| Formula | Case | Method | Remark | Result |
|---|---|---|---|---|
| H-terminated Si(111) (one H per surface Si atom) | etch step I2(g) → I (on a further Si) + I (on a further Si), with the surface's Si-Si parted, and Si-H formed (the first reaction of I2 near the Si-Si back bond of (*Si)3SiI), periodic slab with a lateral area of 1.15 nm² | r²SCAN+rVV10 | not checked against measurements | energy of adsorption before reaction (negative = favourable) -0.36 eV; product energy relative to the separated reactants 0.34 eV |
| clean Ge(111)-2×2 adatom surface | reaction GeH3C4H9(g) → GeH2C4H9* + H* (dissociative adsorption; GeH2C4H9 goes to the Ge adatom and H to the Ge rest atom) at an adatom and the nearest rest atom (bare Ge and bare Ge), 1.66 nm² slab cell | rev-vdW-DF2//r²SCAN+rVV10 | not checked against measurements | ΔE$_{ads}$ before reaction (negative if bound) -0.47 eV; reaction energy from separated reactants to product -0.94 eV |
| α-AlF$_3$(01$\bar{1}$2) at the pentacoordinated surface site | ligand transfer F* + Si(CH3)3(NMe2) → NMe2* + SiF(CH3)3, which hands NMe2 to a top Al atom (originally bonded to 5 F), lateral cell area of 1.92 nm² | RPBE//r²SCAN+rVV10 | not checked against measurements | adsorption energy of the reactant in the initial state, negative when bound 0.55 eV; final-state energy before desorption, relative to the separated reactants 1.11 eV; ΔE$_{rxn}$ (separated reactants → separated products, lowest-energy surface configuration found) 0.64 eV |
| hydroxylated α-cristobalite SiO$_2$(101) (single silanols, 4.9 OH/nm²) | reaction O-W(NtBu)2(NMe2)* + NH3 → O-W(NtBu)2(NH2)* + HNMe2 (co-reactant's ligand exchange; following O-H* + W(NtBu)2(NMe2)2 → O-W(NtBu)2(NMe2)* + HNMe2; the grafted W is bonded to one O of the surface), periodic cell with a 1.63 nm² cross section | r²SCAN+rVV10 | not checked against measurements | pre-reaction adsorption energy (negative = energetically favorable) -0.71 eV; net energy change from isolated reactants to isolated products 0.47 eV; energy of reaction ΔE$_r$ at the most favourable site studied (reactants and products both separated) 0.30 eV; reaction energy ΔE from non-interacting reactants to adsorbed products, desorption not included 0.11 eV; energy required to desorb the gaseous product 0.36 eV |
| MgF2(110) | ligand transfer F* + In(CH3)3 → CH3* + InF(CH3)2, which hands CH3 to a top Mg atom (originally bonded to 5 F), 1.58 nm² cell | rev-vdW-DF2//r²SCAN+rVV10 | not checked against measurements | adsorption energy of the reactant in the initial state, negative when bound -0.87 eV |
| H-covered Si(001)-2×1 | reaction Ga(CH3)3(g) + H* → Ga(CH3)2* + CH4(g) (exchange with a surface group; the two bonds swap partners) at a surface Ge atom next to Si, 2.36 nm² cell | r²SCAN+rVV10 | not checked against measurements | pre-reaction adsorption energy (negative = energetically favorable) -0.46 eV; net energy change from isolated reactants to isolated products -1.14 eV; reaction energy ΔE from non-interacting reactants to adsorbed products, desorption not included -1.33 eV; energy required to desorb the gaseous product 0.18 eV |
| β-Si3N4(0001) with 6.0 NH2 and 6.0 NH per nm² | reaction N-SiH2(NHtBu)* + NH2 → N-SiH(NHtBu)* + NH3 (hydrogen abstraction by a radical; following N-H* + SiH2(NHtBu)2 → N-SiH2(NHtBu)* + tBuNH2; the grafted Si is bonded to one NH of the surface), 1.50 nm² cell | rev-vdW-DF2//r²SCAN+rVV10 | not checked against measurements; no other adsorption site was searched | pre-reaction adsorption energy (negative = energetically favorable) -0.30 eV |
| fluorinated monoclinic ZrO2(-111), with 18.0 F per nm² | ligand transfer F* + Si(CH3)3(NMe2) → NMe2* + SiF(CH3)3, which hands NMe2 to a top Zr atom (originally bonded to 5 F and 3 O), 1.33 nm² cell | HSE06-D3(BJ)//r²SCAN+rVV10 | not checked against measurements; the starting site has a lower form; the surface is metastable, as it has a lower form | adsorption energy of the reactant in the initial state, negative when bound -0.69 eV; energy of reaction between the separated reactants and the separated products -0.12 eV; final-state energy before desorption, relative to the separated reactants -0.49 eV; energy change on desorption of the gaseous product 0.37 eV; ΔE$_{rxn}$ (separated reactants → separated products, lowest-energy surface configuration found) -0.21 eV |
| F-terminated m-HfO$_2$($\bar{1}$11) (18.3 F nm⁻²) | etch step *HfF4 + HF(g) → *HfF4-F + H (on 1 O) (HF splitting its H-F bond), one Hf at the site coordinated before the step to O at 1.96, 1.98 and 2.22 Å and F at 2.01, 2.05, 2.14 and 2.34 Å, 1.31 nm² simulation cell | RPBE//r²SCAN+rVV10 | not checked against measurements; the surface is metastable, as it has a lower form | adsorption energy of the reactant in the initial state, negative when bound -0.08 eV; reaction energy relative to the separated reactants 1.43 eV |
| fluorinated wurtzite ZnO(10$\bar{1}$0) with 11.9 F/nm² | ligand transfer F* + SiF2Cl2 → Cl* + SiF3Cl, which hands Cl to a top Zn atom (originally bonded to 4 F and 1 O), lateral cell area of 1.34 nm² | RPBE//r²SCAN+rVV10 | not checked against measurements; the surface is metastable, as it has a lower form | adsorption energy of the reactant in the initial state, negative when bound 0.33 eV; energy of reaction between the separated reactants and the separated products -0.89 eV; final-state energy before desorption, relative to the separated reactants -0.51 eV; energy change on desorption of the gaseous product -0.38 eV |
| otherwise clean GaN(11$\bar{2}$0) surface | reaction H2O(g) + Cl* → OH* + HCl(g) (exchange with a surface group; the molecule's H atom bonds to the surface group's Cl atom, and the rest of the molecule stays on the surface) at a surface Ga atom, hydrogen attached to an adjacent nitrogen atom, in-plane cell area 1.14 nm² | RPBE//r²SCAN+rVV10 | not checked against measurements | pre-reaction adsorption energy (negative = energetically favorable) -0.99 eV; net energy change from isolated reactants to isolated products 0.58 eV |
| uncovered Al(111) surface | reaction N2H4 → NH2* + NH2* (dissociative adsorption), 1.10 nm² slab cell | r²SCAN+rVV10 | not checked against measurements | ΔE$_{ads}$ before reaction (negative if bound) -0.92 eV; reaction energy from separated reactants to product -2.40 eV; reaction energy at the most stable site found, from separated reactants to product -3.35 eV |
| (001) facet of SnF$_4$ | ligand transfer F* + BCl3 → Cl* + BFCl2, which hands Cl to a top Sn atom (originally bonded to 6 F; already with 1 Cl in place of as many F), lateral cell area of 1.65 nm² | RPBE//r²SCAN+rVV10 | not checked against measurements | adsorption energy of the reactant in the initial state, negative when bound 0.24 eV; final-state energy before desorption, relative to the separated reactants 0.82 eV; ΔE$_{rxn}$ (separated reactants → separated products, lowest-energy surface configuration found) 0.14 eV |
| otherwise H-terminated diamond (110) surface | reaction SiH2(g) → SiH2* (addition to dangling bonds; the Si atom bridges the two sites) at two bonded surface atoms (bare C and bare C), 1.07 nm² slab cell | ωB97M-V//r²SCAN+rVV10 | not checked against measurements; a structure isn't fully relaxed; one of the step's bonds has already formed | ΔE$_{ads}$ before reaction (negative if bound) -1.97 eV |
| clean germanium (001) surface with a 2×1 reconstruction | reaction AsH3(g) → AsH2* + H* (dissociative adsorption; AsH2 goes to the B atom and H to the Ge atom) at the two atoms of one dimer (bare Ge and bare B), 2.56 nm² slab cell | HSE06-D3(BJ)//r²SCAN+rVV10 | not checked against measurements | ΔE$_{ads}$ before reaction (negative if bound) -1.14 eV; reaction energy from separated reactants to product -1.76 eV; reaction energy at the most stable site found, from separated reactants to product -2.12 eV |
| uncovered W(110) surface | reaction AlCl3 → AlCl2* + Cl* (dissociative adsorption), 1.13 nm² slab cell | rev-vdW-DF2//r²SCAN+rVV10 | not checked against measurements | ΔE$_{ads}$ before reaction (negative if bound) -2.42 eV; reaction energy from separated reactants to product -2.62 eV; reaction energy at the most stable site found, from separated reactants to product -2.75 eV |